Task: estimate the LDA result for the (111) L12 AlZr₃ surface (7.6 Å film).
Answer: electronic DOS in a window of about ±0.2 eV centered on the Fermi energy 1.814 states/eV per atom